DFT results

formula & symmetry & system & functional & remark & energy of substitution [eV] \\
\hline
As$_4$Ga$_2$MgSn & No. 121 & Hg incorporated on the Ga sublattice, 1 in every 10 substituted & r²SCAN & - & 1.6 \\
Co$_7$Ge$_3$NiSi & No. 6 & Ga incorporated on the Ge sublattice (site 3 of 3), 1 in every 6 substituted & MACE-MPA-0 (machine-learned potential) & - & 0.1 \\
chalcopyrite GeMgP$_2$ & - & Se incorporated on the Mg sublattice, 1 in every 8 substituted & r²SCAN & - & 3.0 \\
Cd$_2$S$_2$SeSn & No. 156 & As incorporated on the Se sublattice, 1 in every 4 substituted & DFT-LDA & doubtful: it includes the strain energy of another functional's geometry & 1.0 \\